Task: estimate the PET-OMAD-S+D3(BJ) (machine-learned potential) result for ordered InSe0.5S0.5 (R3m) (biaxial ε_∥ = +0.75%, (0001) plane).
Answer: min. optical phonon freq. at Γ (imag. as negative) 50.26 cm-1

Task: estimate the MACE-MPA-0 (machine-learned potential) result for ScZnAuC2 (P-4m2).
Answer: min. optical phonon freq. at Γ (imag. as negative) -148.4 cm-1